Compound & Symmetry & Functional & Energy above the convex hull [meV/atom] & E$_{coh}$ per atom [eV atom⁻¹] & Calculated density [g/cm^3] \\
\hline
In2(C2O4)3·6H2O & P21/c & r²SCAN+rVV10 & 24 & 4.68 & 2.79 \\